With LAK on r2SCAN geometries, we obtain for an O atom (bonded to 1 Ga and 2 Zn; 3.86 Å from the defect) at an O vacancy holding two H (charge +2; as one H on metal and a hydroxyl; the missing O was bonded to 2 In and 1 Ga; nearest metals Ga at 1.7 Å, In at 2.0 Å, In at 2.4 Å, Ga at 3.3 Å and Zn at 3.8 Å) in a-InGaZnO4 (low density, 4.75 g/cc) (remark: such values missed their lab check; a learned potential made the glass) a C_Q(¹⁷O) of 5.07 MHz.